Calculated properties

| crystal | space group | case | theory | elastic strain energy [meV per atom] | average in-plane stress (σ_xx + σ_yy)/2 (tensile > 0) [GPa] |
|---|---|---|---|---|---|
| NiCo2Fe5 | I4/mmm, #139 | +2% biaxial strain in the (001) plane | PET-OMat-S (machine-learned potential) | 4.835 | 3.486 |